1. W(110), with half a layer of O in threefold hollows (2×1) versus amorphous SiO2 with 4.1 OH per nm², initial uptake of HfCl4 with no inhibitor, precursor at 10 Pa: transition-state theory on r2SCAN+rVV10 (no better than guessing on published processes) (remark: this method missed its lab check on sticking probabilities; first steps on ideal surfaces, not a film's selectivity; one patch of a glass that a learned potential made; the slab has a lower form; this approach missed its lab check on selectivity; uptake on O-covered W may be too high) log10 of the uptake rate on O-covered W over that on SiO2 (150 °C) 0.0, log10 of the uptake rate on O-covered W over that on SiO2 (250 °C) 0.0, log10 of the uptake rate on O-covered W over that on SiO2 (350 °C) 0.0